First-principles data

Crystal  Space group  Case  Theory  Result
α-Bi2SeO5  Aem2  +4.5% biaxial strain in the (001) plane, other dimensions held  r²SCAN+D3(BJ)  average distance from each atom to its closest neighbor 1.932 Å; shortest Se–X distance (X in the first shell) 1.695 Å; longest Se bond length in the first coordination shell 1.726 Å
Sc2Pd2CuAu  Amm2  on the lattice of Sc2Pd2AgAu  DFT-r2SCAN  average distance from each atom to its closest neighbor 2.800 Å; ⟨d⟩ from the Cu site to its 10 NNs 2.875 Å